Simulation summary

| Compound | System | Functional | Remark | Zn 2p XPS binding energy shift vs. the mean over Zn atoms in the defect-free film [eV] |
|---|---|---|---|---|
| amorphous In-Zn-O with In:Zn = 1:3 | Zn atom (neighbours O at 1.90, 1.98 and 1.98 Å; H at 1.67 Å; nearest metal Zn at 2.82 Å; 1.67 Å from the defect) at an O vacancy holding one H (charge +1; as H on metal; the missing O was bonded to 1 In and 3 Zn; nearest metals Zn at 1.8 Å, In at 2.1 Å, Zn at 2.5 Å, Zn at 2.6 Å and Zn at 2.9 Å) | r²SCAN ΔSCF | not checked against measurements; a learned potential made the glass; without the cell's charged background, about 0.2 eV higher per unit of positive charge | 0.17 |